First-principles data

Crystal  Space group  Case  Method  Remark  Result
PdCu4In intermetallic  F-43m  neutral Pd-on-In antisite defect (PdIn), 24-atom simulation cell  r²SCAN  -  average outward relaxation of the first-neighbor shell around the defect -0.021 Å; max. displacement of host atoms 0.034 Å
LaCuZnGa2  I-4m2  neutral Ga vacancy, 25-atom cell  r²SCAN  -  average outward relaxation of the first-neighbor shell around the defect -0.194 Å; max. displacement of host atoms 0.414 Å
indium gallium aluminum phosphide (In4GaAl3P8)  Cm  neutral In monovacancy (VIn) (site 3 of 3), 32-atom simulation cell  r²SCAN  -  average outward relaxation of the first-neighbor shell around the defect -0.783 Å; max. displacement of host atoms 2.374 Å
Cd2Hg3Te5  Cm  neutral Cd-on-Hg antisite (site 2 of 2), 30-atom cell  r²SCAN  -  average outward relaxation of the first-neighbor shell around the defect -0.007 Å; max. displacement of host atoms 0.008 Å
SrIn4Ga3 intermetallic  P4/mmm  neutral Sr monovacancy (VSr), 32-atom simulation cell  r²SCAN  -  average outward relaxation of the first-neighbor shell around the defect -0.045 Å; max. displacement of host atoms 0.149 Å
LiTl2SbCl6  C2/m  neutral Tl vacancy, 30-atom cell  HSE  -  average outward relaxation of the first-neighbor shell around the defect -0.078 Å; max. displacement of host atoms 0.328 Å
Ba8Sb5Te  I-4  neutral Sb monovacancy (VSb) (site 2 of 2), 28-atom simulation cell  r²SCAN  -  average outward relaxation of the first-neighbor shell around the defect 0.152 Å; max. displacement of host atoms 0.220 Å
indium gallium antimonide (In5GaSb6)  P1  neutral Sb monovacancy (VSb) (site 3 of 3), 36-atom simulation cell  r²SCAN  -  average outward relaxation of the first-neighbor shell around the defect -0.504 Å; max. displacement of host atoms 0.682 Å
Mg4RhPd2Au  R-3m  neutral Au vacancy, 32-atom cell  r²SCAN  doubtful: the result may have an error that comes from the set-up or the analysis  average outward relaxation of the first-neighbor shell around the defect -0.015 Å
Nb3TiC2Ge2  P3m1  neutral Ti-on-Nb antisite defect (TiNb) (site 2 of 3), 32-atom simulation cell  r²SCAN  -  average outward relaxation of the first-neighbor shell around the defect -0.036 Å; max. displacement of host atoms 0.037 Å
Ni2InSn intermetallic  Pmm2  neutral Sn monovacancy (VSn) (site 2 of 3), 24-atom simulation cell  r²SCAN  -  average outward relaxation of the first-neighbor shell around the defect 0.044 Å; max. displacement of host atoms 0.068 Å
Au5Ag7 intermetallic  Pmm2  neutral Ag monovacancy (VAg) (site 4 of 5), 36-atom simulation cell  r²SCAN  -  average outward relaxation of the first-neighbor shell around the defect -0.041 Å; max. displacement of host atoms 0.055 Å